O at the [0001] Σ13 (31-40) symmetric tilt grain boundary in hcp Ru (most stable site, one solute atom per 0.83 nm²) was studied in r2SCAN, where its shortest O-Ru distance from the solute equals 1.96 Å, its Bader charge of the O solute equals -0.97 e, its Hirshfeld magnetic moment of the oxygen solute equals 0.00 μ_B and its Voronoi cell volume of the O solute equals 10.5 Å³.